DFT results

- W(CO)6 on a fluorinated monoclinic HfO2(001) slab with 7.6 F in bridging sites per nm², adsorbed without dissociation, 0.95/nm²: r²SCAN+rVV10 (remark: one of several forms of this termination; the surface is metastable, as it has a lower form) net QTAIM charge of the adsorbate 0.04 e, vacuum level shift ΔE_vac due to adsorption -0.89 eV
- hexafluorobutadiene adsorbed on bare Co(0001), adsorbed without dissociation, 1.19/nm²: r²SCAN+rVV10 net QTAIM charge of the adsorbate -1.06 e, work function change upon adsorption 0.11 eV, adsorbate spin magnetic moment from Hirshfeld partitioning (absolute value) 0.20 μB